Calculations on Al replacing Ge (AlGe) in Lu2Ge2O7 (P-1) (2i site at (0.3, 0.33, 0.73)) with r2SCAN with HSE06 band edges (remark: further charges may be stable) yield a FWHM at room temperature of the luminescence from electron capture by a centre of charge 0 of 0.68 eV.